Task: estimate the r2SCAN meta-GGA result for monoclinic V₂Co₃Ni [C2, no. 5] (remark: doubtful).
Answer: computed band gap 0.00 eV

Task: estimate the DFT (PBEsol) result for monoclinic LaScNiS₃ [P2₁/m, no. 11].
Answer: computed band gap 0.00 eV

Task: estimate the HSE06 hybrid DFT result for hexagonal Na₃Ca₃Sb₂Bi [P-62m, no. 189].
Answer: computed band gap 1.17 eV

Task: estimate the r2SCAN+D3(BJ) result for a 2D sheet of monoclinic Ta₇Se₁₂ [C2/m, no. 12] (layer number N = 1).
Answer: computed band gap 0.00 eV

Q: What does DFT (PBEsol) give for a (100)-oriented film of YZrAs (around 8 Å in thickness, indices relative to the ordered structure's axes, outermost Y exchanged for Tb)?
A: The computed band gap is 0.00 eV.

Task: estimate the HSE06 hybrid DFT result for a (10-10)-oriented hexagonal Y₂SnC surface [P6₃/mmc, no. 194] (6.2 Å thick).
Answer: computed band gap 0.00 eV

Q: What does HISS give for the (10-10) surface of Ti3Rh4Au [R-3m] (5.0 Å film)?
A: The computed band gap is 0.00 eV.

Q: What does r2SCAN meta-GGA give for a (100)-oriented triclinic RbICl surface [P-1, no. 2] (18.3 Å thick)?
A: The computed band gap is 2.17 eV.

Task: estimate the sX-LDA result for monoclinic AgTl₃Te₂ [P2₁/c, no. 14].
Answer: computed band gap 0.73 eV

Task: estimate the HSE06 hybrid DFT result for a (100)-oriented monoclinic Pt₆Ag₅ surface [C2/m, no. 12] (22.1 Å thick).
Answer: computed band gap 0.00 eV

Task: estimate the HSE06 hybrid DFT result for a (11-20)-oriented film of RbCrVCl₆ (thickness: approx. 9 Å).
Answer: computed band gap 0.45 eV

Q: What does HSE06 hybrid DFT give for trigonal PtNi₂Cu₃ [P3m1, no. 156]?
A: The computed band gap is 0.00 eV.

Task: estimate the HISS result for monoclinic PtIn₅ [P2₁/m, no. 11].
Answer: computed band gap 0.00 eV

Task: estimate the r2SCAN meta-GGA result for NiCo3Al2 [P4/mmm] (remark: doubtful).
Answer: computed band gap 0.00 eV

Task: estimate the N12 result for a (001)-oriented cubic NiSbTe surface [P2₁3, no. 198] (9.4 Å thick).
Answer: computed band gap 0.00 eV

Q: What does optB88-vdW give for a (100)-oriented monoclinic FePd₆Zn₅ surface [C2/m, no. 12] (19.6 Å thick)?
A: The computed band gap is 0.00 eV.